First-principles data

| formula | symmetry | case | method | result |
|---|---|---|---|---|
| H2La | - | film, in (111) orientation,, about 10 Å thick | GGA-PBE | density of states within about 0.2 eV of the Fermi level 0.201 states/eV per atom |
| tetragonal C2NbTa | P4/mmm, No. 123 | - | PW91 | density of states within about 0.2 eV of the Fermi level 0.328 states/eV per atom; mean Fermi velocity 8.777 10⁵ m/s |